First-principles data

Crystal; Case; Functional; Remark; Core-level C 1s binding-energy shift (relative to C bonded to 2 H, C and Zn in gaseous ZnEt2) [eV]
α-cristobalite SiO2(101) with 4.9 single silanols per nm²; "C atom (in C2H7HfO3Zn; bonded to 2 H, C and Zn) of the adsorbed product of the step Hf-O-H* + ZnEt2 → Hf-O-ZnEt* + C2H6 (earlier: HfCl4 binds at O-H and loses Cl as HCl, then H2O replaces the grafted group's Cl with OH, releasing HCl (three times)), coverage 0.61 per nm²"; HSE06 ΔSCF on r2SCAN+rVV10 geometries; "not checked against measurements; the product may have lower forms"; 0.04